the sublimation 1/2 Zn2(C10H24N3O)2(Et)2(s) → ZnC12H29N3O(g) (C10H24N3O has SMILES CN(C)CC([O-])(CN(C)C)CN(C)C), molecular crystal, space group P-1, 1 formula unit per primitive cell
functional: r2SCAN-D4//rev-vdW-DF2
remark: the same calculation in rev-vdW-DF2 missed its lab check on differences between like compounds
electronic sublimation energy (no vibrational corrections): 131.3 kJ mol⁻¹
enthalpy of sublimation at 298 K: 127.1 kJ mol⁻¹

coincidence interface of Al3Sc(111) with Ti(0001), coincidence lattice with 1:4 surface cells, θ = 0°, ε(Ti) = -1.6%, -1.6%
functional: r2SCAN
remark: an idealized interface
minimum interfacial Al-Ti distance: 2.79 angstrom
minimum interfacial Sc-Ti distance: 3.02 angstrom

cubic-derived (Fm-3m) HfO₂ (111) film with 2 layers of metal ions and vacuum on both sides, uncovered surfaces
functional: one-shot HSE06 on r2SCAN+rVV10 orbitals and geometries
remark: this method missed its lab check; the k-mesh can miss a band edge
average bulk-referenced IP of the two surfaces: 7.71 eV

isolated neutral Mo–Hf diatomic system, lowest-lying state found, central collision (b = 0), energy in the centre-of-mass frame
functional: scalar-relativistic Hartree-Fock
remark: not checked against measurements
turning-point distance for a collision energy of 300 eV: 0.934 angstrom
turning-point distance for a collision energy of 1000 eV: 0.703 angstrom
turning-point distance for a collision energy of 3000 eV: 0.519 angstrom

CH₃C(CH₂)NCH* → CH₂C(CH₂)NCH* + H* on the Si-terminated CoSi₂(111) surface
functional: rev-vdW-DF2
remark: not checked against measurements
energy change of the surface reaction, each species adsorbed on its own: 0.09 eV

amorphous phase of In-Ga-Zn-O with 1:1:4 cation stoichiometry, O atom (bonded to 1 In and 2 Ga; 3.72 Å from the defect) at interstitial H (charge +1; as a hydroxyl; nearest metals Zn at 2.5 Å, In at 2.6 Å, Ga at 2.7 Å, In at 2.8 Å and Zn at 2.9 Å)
functional: HSE06 on r2SCAN geometries
remark: such values missed their lab check; a learned potential made the glass
C_Q(¹⁷O): 4.59 MHz

hexagonal C in P6₃/mmc, graphite-like structure, under pure shear stress on (0001) along [11̄00]
functional: optB88-vdW
remark: the same calculation in r2SCAN+rVV10 missed its lab check; so low a stress is rough, and there may be a later peak
ideal shear strength τ_max (first peak of true stress vs. strain): 0.18 GPa

product complex of the gas-phase ligand exchange Rh(acac)3 + BH3 → RhH(acac)2 + BH2OC(CH3)(CHC(CH3)(O)), singlet; acac: acetylacetonate
functional: PW6B95-D3(BJ)//ωB97X-D3(BJ)
remark: not checked against measurements
H(298 K) − ΣH(free reactants, 298 K): -165.5 kJ mol⁻¹

reaction of Si(NH₂)₂(NHSiH₃)₂ with H₂O in water to give SiH₃(NH₂) and Si(OH)(NH₂)₂(NHSiH₃), 1 M undissociated species in pure water, implicit solvent only
functional: DLPNO-CCSD(T)/CBS//B3LYP-D4 plus ωB97M-V/SMD solvation
remark: checked against only a few measurements
free energy of reaction ΔG_r (T = 25 °C): -37.4 kJ mol⁻¹

gaseous VCl3(NMe2)⁺, singlet, cation of: trichloro(dimethylamido)vanadium
functional: ωB97X-D3(BJ)
largest ∠Cl–V–N: 110 degrees

shorted capacitor of wurtzite Al0.67Sc0.33N (0001) on Ti-ended TiN(111) and under Al(111), 8 cation planes thick, ordered alloy with zigzag chains of the rarer cation, rock-salt TiN and fcc Al strained to fit the film, abrupt single-domain model, polarized toward the top interface
functional: LDA on r2SCAN+rVV10 geometries
remark: not checked against measurements; the bottom electrode is strained by up to 5.6%
out-of-plane electric field E_film (negative if opposed to the polarization P): 1.9 MV/cm

SiCl₂(a) → SiCl(a) + Cl(a) on CoSi(100)-Co/Si
functional: harmonic transition-state theory on r2SCAN+rVV10//rev-vdW-DF2
remark: the same calculation in rev-vdW-DF2 missed its lab check on barriers; the saddle has no imaginary mode on a rigid slab; the slab's lower magnetic state isn't used
log₁₀ of the forward rate constant k_f (s⁻¹) at 200 °C: 10.1
log₁₀ of the forward rate constant k_f (s⁻¹) at 300 °C: 10.5
log₁₀ of the forward rate constant k_f (s⁻¹) at 400 °C: 10.8
lg(k_rev/s⁻¹) at 300 °C, site-normalised, unit coverages: 10.5
log10 of the reactive sticking probability at 300 °C: 0.0

bcc tungsten (110) junction with a 7-atomic-plane N-terminated rock-salt TaN(111) liner, lowest layer named first, shared in-plane supercell holding 6:5:6 surface cells, peak strain 1.3%, angle between close-packed rows across the lower interface 19°, across the upper 19°
functional: LAK + Landauer transport
remark: the same calculation in r2SCAN missed its lab check on sharp joins of pure metals; an idealized interface; a lower structure may exist
specific resistance (resistance × area): 4.39 fΩ m²
mean electron reflection probability: 76.0 %
area-normalized Landauer conductance: 0.1732 ×10¹⁵ S/m²

hydroxylated rutile SnO₂(110) with 4.7 terminal OH and 4.7 bridging OH per nm², reaction O-H* + SiMe3(NMe2) → O-SiMe3* + HNMe2 (first ligand exchange), surface cell area 1.29 nm²
functional: RPBE//r2SCAN+rVV10
remark: not checked against measurements; sensitive to the slab's thickness
E_ads before reaction (negative = bound): 0.26 eV
reaction energy after desorption of the gaseous product, relative to the separated reactants: -0.22 eV
product-complex energy relative to the separated reactants (products adsorbed, not yet desorbed): 0.12 eV
energy of desorption of the gaseous product: -0.34 eV

the reaction CHOH* → CH* + OH* on Mo(111)
functional: rev-vdW-DF2
remark: not checked against measurements
energy change of the surface reaction, each species adsorbed on its own: -1.75 eV

amorphous SiBCN with 8 at.% H (Si₂₈B₂₄N₅₄C₈H₁₀ model), reaction B-C + NH3 → B-NH2 + H-C of one molecule with one B-C bond, single typical site: bond length 1.55 Å, B under attack with 2 N and 1 C neighbors, departing C with 2 B and 2 Si neighbors at 99°, 111° and 118° to the bond
functional: r2SCAN+rVV10
remark: barely checked against measurements; the glass is a bond-switching model; this glass's gap and easiest reactions may be those of defects; probably about 0.2 eV too low, to judge by coupled cluster on molecules
E(TS) − E(free molecule) − E(empty glass): 1.58 eV

pristine TiN(100), reaction W(CO)6 → W(CO)5* + CO*, 1.16 nm² surface unit cell
functional: optB88-vdW//r2SCAN+rVV10
remark: r2SCAN+rVV10 missed its lab check on barriers
surface reaction barrier starting from the adsorbed state: 0.51 eV
apparent activation energy relative to the separated reactants: -0.86 eV

one Sc atom on a free-standing pristine NbS₂ monolayer with the trigonal prismatic 1H structure
functional: rev-vdW-DF2
remark: the same calculation in r2SCAN+rVV10 missed its lab check
E_b at the lowest-energy site, relative to the free atom (positive = bound): 6.89 eV
transition-state energy for penetration relative to the free atom: -3.12 eV
most favourable site energy per Sc atom relative to bulk Sc: -2.77 eV
E_f of the penetration transition state (μ_Sc = bulk Sc): 1.00 eV

amorphous SiO₂ with 4.1 OH per 100 Å² of surface, tetrakis(dimethylamido)hafnium adsorbed on a full inhibitor layer of 1,3-diisopropylimidazol-2-ylidene (bound by IiPr + H* → C9H17N2*; 0.7 per nm²), 1.45 nm² surface unit cell
functional: transition-state theory on optB88-vdW//r2SCAN+rVV10
remark: not checked against measurements; one patch of a glass that a learned potential made; the slab has a lower form; with estimated vibrations
activation energy of non-dissociative desorption at 250 °C (Arrhenius): 1.50 eV
common logarithm of k_des in s⁻¹ for the molecularly adsorbed species leaving intact at 150 °C: 4.5
common logarithm of k_des in s⁻¹ for the molecularly adsorbed species leaving intact at 250 °C: 7.9
common logarithm of k_des in s⁻¹ for the molecularly adsorbed species leaving intact at 350 °C: 10.2

interstitial O atom at the (211) twin interface of MoSi₂ (C11b), A = 0.85 nm² per solute
functional: RPBE
remark: not checked against measurements
minimum segregation energy over all sites, referenced to an interstitial site in bulk MoSi₂ (negative = attractive): -1.89 eV

fluorinated hexagonal wurtzite (P6_3mc) ZnO(101̄0) with 11.9 F/nm², reaction Zn* + 2 F* + PEt3(g) → Zn vacancy + ZnF2(PEt3)(g) at a top Zn atom (originally bonded to 4 F and 1 O), surface unit cell of 1.34 nm²
functional: ωB97M-V//r2SCAN+rVV10
remark: not checked against measurements; the surface is metastable, as it has a lower form
ΔE_rxn per atom removed (overall reaction): 1.54 eV

Ga in place of one Ir atom 2.2 Å below the Ir(111) surface
functional: BEEF-vdW on rescaled rev-vdW-DF2 geometries
remark: the same calculation in rev-vdW-DF2 missed its lab check on pure metals
substitution energy of Ga for Ir (Ga referenced to gas-phase GaH₃ minus 3/2 H₂, Ir to solid Ir): -1.93 eV
E_segr from a like site at 4.4 Å depth to this site (negative if exothermic): -0.41 eV

an isolated pair of neutral Rb and Mo atoms, lowest electronic state found, spin-unrestricted
functional: scalar-relativistic MP2
remark: unlike r2SCAN's
net number of unpaired spins at a separation of 1.2 Å: 1

gaseous GaMe(NH2)2, name: diamido(methyl)gallium
functional: binary-encounter-Bethe (BEB) theory on Hartree-Fock orbitals with an ωB97M-V threshold
remark: not checked against measurements
electron-impact TICS at 70 eV: 11.0 Å²
electron-impact TICS at 100 eV: 10.8 Å²
electron-impact TICS at 200 eV: 8.86 Å²
electron-impact TICS at 500 eV: 5.45 Å²
electron-impact TICS at 1000 eV: 3.41 Å²

gaseous InCl3(OH2)⁺, doublet, cation of: aquatrichloroindium
functional: ωB97X-D3(BJ)
largest ∠Cl–In–O: 102 degrees

unsupported 6-cation-layer ZrO₂ (001) slab cleaved from the monoclinic P21/c phase, clean surface, 2×1 supercell
functional: LDA on r2SCAN+rVV10 geometries
remark: not checked against measurements
γ_surf (mean of both faces): 1.78 J/m^2
E_rel (reference: bulk monoclinic P21/c): 496.3 meV per cation
absolute value of the vacuum-level discontinuity across the film: 0.00 eV

H-terminated Si(100)-(2×1) (one H per dimer atom), O atom (in CH3O2; bonded to H and C) of reacted HCOOH (turned into CH3O2 (with H from the slab, on Si)), θ = 0.85 nm⁻²
functional: r2SCAN on r2SCAN+rVV10 geometries
remark: other products may be lower
ground-state Bader charge of O: -1.22 e
Q_Bader of O (final state, incl. core-hole charge): -0.76 e
Bader electron gain ΔN of the adsorbate in response to core ionization (overestimates the transferred charge): 0.16

β-Si₃N₄(0001) with 6.0 NH₂/nm² and 6.0 NH/nm², loss peak (mostly the antisymmetric N-H stretch of weakly hydrogen-bonded NH2 bonded to Si) in the infrared difference spectrum (after less before, reacting groups only, field normal to the surface, 20 cm-1 line width) of the step N-H* + SiMe3Cl → N-SiMe2Cl* + CH4, 1.5 nm² supercell
functional: r2SCAN+rVV10
remark: such values missed their lab check in r2SCAN+rVV10; the product may have lower forms
vibrational frequency in the harmonic approximation: 3604 cm-1

amorphous InGaZnO4 with 6.9 OH per nm², reaction [C4H9S]* + Hf(NMe2)4 → NMe2* + [C4H9S]Hf(NMe2)3 (Hf(NMe2)4 = tetrakis(dimethylamido)hafnium) at a full inhibitor layer of butanethiol (bound by BuSH + OH* → C4H9S* + H2O; 5.2 per nm²), less one molecule per cell,, 1.16 nm² cell, gas at 10 Pa
functional: transition-state theory on r2SCAN+rVV10
remark: not checked against measurements; from a constrained structure, not a true saddle; one patch of a glass that a learned potential made; the slab has a lower form; with estimated vibrations
log10 of the net rate per site in s⁻¹ at 150 °C, for this reaction in the absence of competing ones: -16.7
log10 of the net rate per site in s⁻¹ at 250 °C, for this reaction in the absence of competing ones: -14.5
log10 of the net rate per site in s⁻¹ at 350 °C, for this reaction in the absence of competing ones: -13.0

ligand-exchange intermediate for TaBr₅(g) + AlH(CH₃)₂(g) → TaHBr₄(g) + Al(CH₃)₂Br(g), singlet, with both the reactant and the product bonds
functional: PW6B95-D3(BJ)//ωB97X-D3(BJ)
remark: not checked against measurements
H(298 K) − ΣH(free reactants, 298 K): -145.9 kJ mol⁻¹

CH₃CCHCCH₂ adspecies on the Si-terminated (011) surface of PtSi (cell axes b < a < c)
functional: rev-vdW-DF2
remark: this method missed its lab check
E_f (vs. CH₄(g), H₂(g)): 4.28 eV

otherwise H-covered Ge(110), band of the Ge-Si stretch of SiH bonded to two Cl and Ge (one mode per cell) at the reacting site after the step SiH2Cl2(g) → SiHCl2* + H* (at two bonded surface atoms (bare Ge and bare Ge)), 1.4 nm² cell
functional: r2SCAN+rVV10
remark: the product may have lower forms
mean bond distance of the stretching bonds: 2.398 angstrom
Cartesian spring constant between the bonded atoms along the internuclear axis: 8.1 eV/Å²
share of the assigned vibration in the band: 67 %